Computed values

Crystal; Space group; Method; Formation energy [eV per atom]
Ba₄SrAl₆; P6̄m2, #187; r2SCAN meta-GGA; -0.27